crystal, symmetry, case, method, remark, calculated band gap [eV]
rhombohedral KScIn₂Br₆, R3, at 6 GPa, AM05, -, 2.16
trigonal ZnGeTe, P3m1, -, HSE06 hybrid DFT, -, 0.00
monoclinic Ga₅Te₆, C2/m, -, r2SCAN meta-GGA, -, 0.00
Ca2ScTaO6, Fm-3m, on the lattice of Ca2ScBiO6, DD-RSH-CAM, -, 5.77
TaTiNbMo3, P2/m, -, TM, -, 0.00
tetragonal CoNiIn₁₂, I4/mmm, -0.75% biaxial strain in the (110) plane, r2SCAN meta-GGA, -, 0.00
trigonal TlNiAlF₆, P312, "+3.6% biaxial strain in the (0001) plane, other dimensions held", GW (G0W0 from r²SCAN), "doubtful: the step to a band edge, which was taken from another method's bands, may not hold here", 7.82
orthorhombic Rb₃SbO₄, Imm2, -, PBEsol+D3, -, 2.43